First-principles data

Within r2SCAN+rVV10, the etch step (*Si)2(*SiF)SiF + H(g) → (*Si)2SiHF + *SiF• (H• breaking the Si-Si dimer bond) on Si(100)-(2×1), with one F on each dimer atom (1.18 nm² cell) is found to have a product-state length of the new Si-H bond of 1.48 Å.